{"compound": "rhombohedral ordered Zr0.75Ti0.25S2", "space_group": "No. 166", "system": "P = 1 GPa", "method": "PET-MAD-S 1.6+D3(BJ) (machine-learned potential)", "volume [Å³/atom]": 21.7}
{"compound": "tetragonal ordered PbNb0.5Ta0.5O3", "space_group": "No. 123", "system": "P = 12 GPa", "method": "MACE-MPA-0 (machine-learned potential)", "volume [Å³/atom]": 13.1}
{"compound": "rhombohedral AgCo3Cu2In2", "space_group": "No. 160", "method": "r2SCAN meta-GGA", "volume [Å³/atom]": 14.6}
{"compound": "VPd5Te", "space_group": "P4/mmm", "method": "DFT (PBEsol)", "volume [Å³/atom]": 16.4}